DFT results

| crystal | symmetry | case | method | remark | result | experiment |
|---|---|---|---|---|---|---|
| Mn2Se3 | R-3, no. 148 | - | PET-OMat-S (machine-learned potential) | - | lowest optical-branch frequency at the BZ center (negative for an imaginary mode) 68.91 cm⁻¹ | - |
| ordered MgGa0.5Al1.5O4 | Cm, no. 8 | under uniaxial strain of +1.5% in the [010] direction | PBE0@PBE | - | calculated minimum direct energy gap 5.806 eV | - |
| LuBi2O4Cl | P4/mmm | - | DFT-r2SCAN | - | compression modulus 82 GPa | - |
| 2H-zinc(II) sulfide | - | hexagonal wurtzite as starting point | DFT (LDA) | doubtful: it includes the strain energy of another functional's geometry | formation energy from the elements -0.94 eV atom⁻¹ | ZnS (sphalerite, F-43m): formation enthalpy -205.98 kJ/mol (298.15 K) |